transition-state theory on optB88-vdW//r2SCAN+rVV10 run on a-SiO2 with an OH site density of 4.1 sites/nm², MoCl5 adsorbed on a full inhibitor layer of butyl(dimethylamino)dimethylsilane (bound by SiMe2(nBu)(NMe2) + H* → SiC6H15* + C2H7N; 2.1 per nm²), slab cell with a surface area of 1.45 nm² (remark: not checked against measurements; one patch of a glass that a learned potential made; the slab has a lower form; with estimated vibrations) finished: Arrhenius activation energy of molecular desorption at 400 °C = 0.73 eV, log10(k_des/s⁻¹) for molecular desorption at 250 °C = 9.5, log10(k_des/s⁻¹) for molecular desorption at 400 °C = 11.1, log10(k_des/s⁻¹) for molecular desorption at 550 °C = 12.1